Simulation summary

β′-RuNb, uniaxial strain ∥ [110]: +0.5% by DFT (PBE) → lowest zone-center optical phonon frequency (negative if imaginary) 132.3 cm^-1
Ba2Mn3As2O2 (I-4m2), -1% uniaxial strain along [110] by DFT (PBE) → calculated E_gap 0.00 eV
ordered WS₀.₅SeTe₀.₅ (No. 8) by rev-vdW-DF2 → formation energy per atom -0.50 eV/atom
WCu₂Li₂S₄ (No. 121) by PET-OMat-S (machine-learned potential) → arithmetic mean of the Voigt and Reuss shear moduli 23.27 GPa, Young's modulus E in the Hill approximation 59.99 GPa, elastic stiffness coefficient c11 73.45 GPa, elastic stiffness coefficient c12 33.25 GPa, elastic stiffness coefficient c13 34.90 GPa, elastic stiffness coefficient c33 74.10 GPa